Calculated properties

When an Ag-on-Al substitution (Ag_Al) in cubic ordered In₀.₂₅Al₀.₇₅P (#215) (chemically ordered alloy) is calculated with HSE06 (remark: less sure for a partly filled d or f shell; the host's gap may be too narrow), the transition level above valence band (+1/0) is 0.15 eV, the transition level below conduction band (+1/0) is 2.25 eV, the transition level above valence band (0/-1) is 0.77 eV, the transition level below conduction band (0/-1) is 1.64 eV, the transition level above valence band (-1/-2) is 1.22 eV and the transition level below conduction band (-1/-2) is 1.18 eV.
We ran PBEsol on rescaled r²SCAN geometries on a free-standing 0.54 nm thick (111) film of RhSi (P213) (8 atomic layers, unlike faces with the top one Rh-terminated and cut 0.81 Å above the next Si layer) (remark: this method missed its lab check on elements' work functions) and found that its work function (mean of the top and bottom faces) is 4.91 eV.
We ran transition-state theory on ωB97M-V//r²SCAN+rVV10 on SiH3Cl adsorbed on methyl-terminated amorphous SiO₂ with residual OH (2.8 Si-CH₃ and 1.4 OH per nm²), a model of SiOCH (lateral cell area 1.45 nm², under 10 Pa of gas) (remark: not checked against measurements; one patch of a glass that a learned potential made; the slab may have a lower form) and found that its log10 of the equilibrium fractional coverage by the intact molecule, ignoring reactions (250 °C) is -7.3.
We ran ωB97M-V/SMD//B3LYP-D4 on TS1 (Si(OH)F₂-OSiH₃ + H₂SO₄, Si–O cleavage, SiO₂ cluster model, aq.) (3 further explicit waters, etchant at 1 mol/L, its parts already together, associative path; at this point: Si-O forms) and found that its Si-O Wiberg bond order (bond to the leaving group) is 0.75, its intrinsic atomic orbital charge on the central Si is 2.02 e, its intrinsic atomic orbital charge on the leaving O is -1.02 e and its Si-O Wiberg bond order (forming bond) is 0.22.
When an O atom (bonded to O, and to Ta of the surface; one of 2 alike) of intact adsorbed O2 on bare cubic TaN(100), distorted (coverage 0.65 per nm²) is calculated with RPBE ΔSCF on r²SCAN+rVV10 geometries (remark: not checked against measurements; the thin slab distorts; the surface is metastable, as it has a lower form; the slab is probably too thin, so it may be 0.4 eV off; at best metastable, as a reacted form is lower), the core-level O 1s binding-energy shift (relative to O bonded to 2 H in gaseous H2O, after adding the adsorbate-free surface's work function) is -5.85 eV.
We ran r²SCAN+rVV10 on an unsupported ultrathin film of alpha-phase Al₂O₃ (corundum, R3̄c) consisting of 8 cation layers parallel to (011̄2) (indexing cell 4.8 Å × 4.8 Å × 13.0 Å, HF uptake of 2 per 24 Å² per side) (remark: not checked against measurements) and found that its surface energy (mean of both faces, relative to the crystal and free HF at 0 K) is -0.78 J/m2, its energy relative to the bulk α (corundum, R-3c) phase and free HF at 0 K is -147.4 meV per cation and its energy change from the bare film (per HF taken up, negative if favorable) is -2.249 eV.
When the dissociative attachment of a free electron to Mo(O)HCl (gas phase, products MoOCl⁻ and H) is calculated with CCSD(T)//ωB97X-D3(BJ) (remark: not checked against measurements; some of this molecule's thresholds have a large triples correction; a ground state's spin is unsure), the thermochemical threshold energy at 0 K is 1.39 eV.
When polar orthorhombic (Pca21) ZrO2 with Y on 6.25% of the cation sites and compensating vacancies on 1.56% of the O sites ((111) film at -3% biaxial strain, one quasi-random Zr30Y2O63 cell, uniform polarization reversal through the tetragonal structure) is calculated with PBEsol (remark: the same calculation in r2SCAN+rVV10 missed its lab check; real films switch at far lower fields), the intrinsic coercive field from the path's steepest slope (forward) is 8.4 MV/cm and the intrinsic coercive field from the path's steepest slope (backward) is 6.8 MV/cm.
When interstitial As in trigonal Te (P3121) (in the growth that favours it most, with chemical potentials relative to the elements of -0.01 eV for As) is calculated with r²SCAN+rVV10 with HSE06 band edges (remark: an unsure finite-size correction; a lower state may be missing; not checked against measurements), the formation energy with Fermi level at valence band top (charge +3) is 1.29 eV, the formation energy with Fermi level at valence band top (charge +2) is 1.55 eV, the formation energy with Fermi level at valence band top (charge +1) is 1.60 eV, the formation energy with Fermi level at valence band top (charge 0) is 1.99 eV, the formation energy with Fermi level at valence band top (charge -1) is 2.43 eV and the formation energy with Fermi level in mid gap is 1.90 eV.
We ran PBEsol at r²SCAN's lattice on the N-Sn pair (N_Si–Sn_Si) in Si (charge state -1, Cs symmetry, close to C3v) and found that its mean distance from N to 3 Si neighbours (for the defect's N, 64-site cell, one k-point) is 1.850 Å.
When an inhibitor layer of benzenethiol (bound by PhSH + OH* → C6H5S* + H2O) on amorphous HfO2 with 6.7 OH per nm² (1.19 nm² cell) is calculated with rev-vdW-DF2//r²SCAN+rVV10 (remark: r2SCAN+rVV10 missed its lab check on layers' densities and losses; one patch of a glass that a learned potential made), the reaction energy per added molecule (from 0 to 0.8 per nm²) is -0.20 eV, the reaction energy per added molecule (from 0.8 to 1.7 per nm²) is -0.04 eV, the reaction energy per added molecule (from 1.7 to 2.5 per nm²) is -0.01 eV and the reaction energy per added molecule (from 2.5 to 3.3 per nm²) is 0.07 eV.
When the gas-phase reaction TiEtCl3 → TiCl3 + Et is calculated with r²SCAN-D4//PBE0-D3(BJ), the bond dissociation enthalpy at 298 K is 211.5 kJ/mol.